DFT results

## Ru(0001) (clean surface), surface Ru atom (bonded to 9 Ru, and to C of the adsorbate; level with the adsorbate-free surface's top heavy atom; one of 3 alike) beside reacted AlMe2(OiPr) (split into C4H10AlO (on Ru) and CH3 (on Ru)), θ = 0.99 nm⁻²
r2SCAN ΔSCF on r2SCAN+rVV10 geometries results
remark: its lab check passed, but had no case like this; other products may be lower
EB(Ru 3d5/2) (EF = 0, calibrated to one experimental line): 279.78 eV
XPS chemical shift of Ru 3d5/2 from the substrate component: -0.22 eV
Ru 3d5/2 BE shift from the substrate line (initial-state part only): -0.17 eV
final-state component of the Ru 3d5/2 CLS (referenced to the substrate line): -0.05 eV